Simulation summary

formula & symmetry & functional & result \\
\hline
Tl4PuS4 & C2/m & r2SCAN+rVV10 & depth of the opposite-spin VBM below the overall VBM 0.23 eV; opposite-spin conduction band edge above the CBM 1.05 eV \\
ScFe2RuC & P4/mmm & r2SCAN & single-crystal elastic constant C11 322 GPa; single-crystal elastic constant C12 87.9 GPa; single-crystal elastic constant C13 88.7 GPa; single-crystal elastic constant C33 409 GPa; single-crystal elastic constant C44 64.2 GPa; single-crystal elastic constant C66 86.3 GPa \\